First-principles data

[r²SCAN] InGaZnO4 (amorphous, low density, 4.75 g/cm³), O atom (bonded to 2 In, 1 Ga and 1 Zn; 3.72 Å from the defect) at interstitial H (charge +1; as a hydroxyl; nearest metals Zn at 2.4 Å, Ga at 2.5 Å, Ga at 2.6 Å, In at 2.8 Å and In at 3.0 Å) (remark: such values missed their lab check; a learned potential made the glass; includes a lasting rearrangement of the glass): ¹⁷O quadrupolar coupling constant C_Q = -3.07 MHz, quadrupolar asymmetry parameter η_Q = 0.66
[r²SCAN] amorphous indium gallium zinc oxide with an atomic ratio of In:Ga:Zn = 5:1:3, O atom (bonded to 1 In, 1 Ga and 2 Zn; to 1 Ga and 2 Zn without the defect; 2.88 Å from the defect) at an O vacancy holding two H (charge 0; as two H on metals; the missing O was bonded to 2 In and 1 Zn; nearest metals In at 2.1 Å, In at 2.1 Å, Zn at 2.2 Å, In at 3.2 Å and Zn at 3.2 Å) (remark: such values missed their lab check; a learned potential made the glass; the sign means little, as η is near 1): ¹⁷O quadrupolar coupling constant C_Q = -2.50 MHz, quadrupolar asymmetry parameter η_Q = 1
[LAK on r2SCAN geometries] amorphous indium gallium zinc oxide with an atomic ratio of In:Ga:Zn = 10:1:1, O atom (bonded to 3 In; to 4 In without the defect; 2.26 Å from the defect) at an O vacancy (charge +2; the missing O was bonded to 4 In; nearest metals In at 2.2 Å, In at 2.5 Å, In at 2.6 Å, In at 2.6 Å and In at 3.7 Å) (remark: such values missed their lab check; a learned potential made the glass): ¹⁷O quadrupolar coupling constant C_Q = 5.12 MHz
[r²SCAN] amorphous Ga-Zn-O with Ga:Zn = 5:1, O atom (bonded to 2 Ga and 1 Zn at 1.82 to 1.96 Å), quenched structure 1, no defects (remark: such values missed their lab check; a learned potential made the glass): ¹⁷O quadrupolar coupling constant C_Q = 4.55 MHz, quadrupolar asymmetry parameter η_Q = 0.20
[HSE06 on r2SCAN geometries] amorphous indium gallium zinc oxide with an atomic ratio of In:Ga:Zn = 5:1:6, O atom (bonded to 3 In and 1 Zn; 3.79 Å from the defect) at interstitial H (charge +1; as a hydroxyl; nearest metals Zn at 2.2 Å, Zn at 2.3 Å, Zn at 2.4 Å, In at 2.8 Å and In at 2.9 Å) (remark: such values missed their lab check; a learned potential made the glass): ¹⁷O quadrupolar coupling constant C_Q = 3.28 MHz
[HSE06 on r2SCAN geometries] amorphous indium gallium zinc oxide with an atomic ratio of In:Ga:Zn = 3:1:2, O atom (bonded to 1 In, 1 Ga and 1 Zn; 2.50 Å from the defect) at interstitial H (charge +1; as a hydroxyl; nearest metals Zn at 2.2 Å, Ga at 2.5 Å, In at 2.6 Å, In at 2.9 Å and In at 2.9 Å) (remark: such values missed their lab check; a learned potential made the glass): ¹⁷O quadrupolar coupling constant C_Q = 5.36 MHz
[r²SCAN] amorphous indium gallium zinc oxide with an atomic ratio of In:Ga:Zn = 2:1:2, O atom (bonded to 3 In and 1 Zn; to 2 In and 2 Zn without the defect; 2.84 Å from the defect) at interstitial H (charge -1; as H on metal; nearest metals Zn at 1.7 Å, In at 1.8 Å, In at 2.4 Å, In at 3.1 Å and Zn at 3.6 Å) (remark: such values missed their lab check; a learned potential made the glass; usually not the lowest form at this charge): ¹⁷O quadrupolar coupling constant C_Q = 3.11 MHz, quadrupolar asymmetry parameter η_Q = 0.33
[HSE06 on r2SCAN geometries] amorphous indium gallium zinc oxide with an atomic ratio of In:Ga:Zn = 1:3:2, O atom (bonded to 2 Ga and 1 Zn; 3.99 Å from the defect) at interstitial H (charge -1; as a hydroxyl; nearest metals Zn at 2.6 Å, In at 2.6 Å, In at 2.7 Å, Ga at 3.0 Å and Ga at 3.1 Å) (remark: such values missed their lab check; a learned potential made the glass; metals trap two of the electrons, and in HSE06 such forms are almost never as stable as charge +1): ¹⁷O quadrupolar coupling constant C_Q = 5.79 MHz
[r²SCAN] amorphous Ga2O3, O atom (bonded to 3 Ga; 3.36 Å from the defect) at an O vacancy holding one H (charge -1; as H on metal; the missing O was bonded to 4 Ga; nearest metals Ga at 1.9 Å, Ga at 2.1 Å, Ga at 2.2 Å, Ga at 2.3 Å and Ga at 3.2 Å) (remark: such values missed their lab check; a learned potential made the glass; metals trap two of the electrons, and in HSE06 such forms are almost never as stable as charge +1): ¹⁷O quadrupolar coupling constant C_Q = 5.62 MHz, quadrupolar asymmetry parameter η_Q = 0.34
[HSE06 on r2SCAN geometries] amorphous form of In2O3, O atom (bonded to 3 In; 3.30 Å from the defect) at an O vacancy holding one H (charge -1; as H on metal; the missing O was bonded to 3 In; nearest metals In at 1.4 Å, In at 1.9 Å, In at 2.3 Å, In at 3.1 Å and In at 3.8 Å) (remark: such values missed their lab check; a learned potential made the glass; metals trap two of the electrons, and in HSE06 such forms are almost never as stable as charge +1): ¹⁷O quadrupolar coupling constant C_Q = 5.09 MHz
[r²SCAN] amorphous In-Ga-O with In:Ga = 3:1, O atom (bonded to 2 In and 1 Ga; 3.56 Å from the defect) at an O vacancy holding one H (charge +1; as H on metal; the missing O was bonded to 4 In; nearest metals In at 2.1 Å, In at 2.2 Å, In at 2.3 Å, In at 3.0 Å and Ga at 3.3 Å) (remark: such values missed their lab check; a learned potential made the glass): ¹⁷O quadrupolar coupling constant C_Q = 4.66 MHz, quadrupolar asymmetry parameter η_Q = 0.77
[HSE06 on r2SCAN geometries] amorphous indium gallium zinc oxide with an atomic ratio of In:Ga:Zn = 1:3:6, O atom (bonded to 2 Ga and 1 Zn; to 2 Ga and 2 Zn without the defect; 3.35 Å from the defect) at an O vacancy (charge +2; the missing O was bonded to 1 Ga and 2 Zn; nearest metals Ga at 1.8 Å, Zn at 2.6 Å, Zn at 3.0 Å, Zn at 3.3 Å and Zn at 3.5 Å) (remark: such values missed their lab check; a learned potential made the glass; includes a lasting rearrangement of the glass): ¹⁷O quadrupolar coupling constant C_Q = 5.23 MHz
[HSE06 on r2SCAN geometries] amorphous In-Zn-O with In:Zn = 1:5, O atom (bonded to 4 Zn; 2.98 Å from the defect) at an O vacancy holding one H (charge -1; as H on metal; the missing O was bonded to 4 Zn; nearest metals Zn at 1.8 Å, Zn at 1.9 Å, Zn at 2.1 Å, Zn at 2.7 Å and Zn at 3.1 Å) (remark: such values missed their lab check; a learned potential made the glass; it may ionize in a larger cell; metals trap two of the electrons, and in HSE06 such forms are almost never as stable as charge +1): ¹⁷O quadrupolar coupling constant C_Q = -2.18 MHz
[r²SCAN] amorphous indium gallium zinc oxide with an atomic ratio of In:Ga:Zn = 1:1:2, O atom (bonded to 2 In, 1 Ga and 1 Zn; 3.39 Å from the defect) at an O vacancy holding one H (charge -1; as H on metal; the missing O was bonded to 2 In and 2 Zn; nearest metals Zn at 1.6 Å, In at 1.9 Å, Zn at 2.3 Å, In at 2.8 Å and Zn at 3.5 Å) (remark: such values missed their lab check; a learned potential made the glass; metals trap two of the electrons, and in HSE06 such forms are almost never as stable as charge +1): ¹⁷O quadrupolar coupling constant C_Q = 4.52 MHz, quadrupolar asymmetry parameter η_Q = 0.28
[HSE06 on r2SCAN geometries] amorphous indium gallium zinc oxide with an atomic ratio of In:Ga:Zn = 2:1:1, O atom (bonded to 2 In and 2 Zn; 2.77 Å from the defect) at an O vacancy (charge +2; the missing O was bonded to 3 In and 1 Zn; nearest metals In at 2.4 Å, Zn at 2.5 Å, In at 2.6 Å, In at 2.6 Å and In at 3.4 Å) (remark: such values missed their lab check; a learned potential made the glass): ¹⁷O quadrupolar coupling constant C_Q = -1.82 MHz